CaLaNb2O3N3 [Pm] by HSE06 hybrid DFT → theoretical electronic band gap 2.75 eV
Li3PtGe2 [I41/amd] by DFT (PBEsol) → theoretical electronic band gap 0.00 eV
SrPdH6 [F-43m] by r2SCAN+rVV10 → theoretical electronic band gap 3.21 eV
PbNd3Sn3TaO14 [P21] by HSE06 hybrid DFT (remark: 4f levels left out) → theoretical electronic band gap 4.08 eV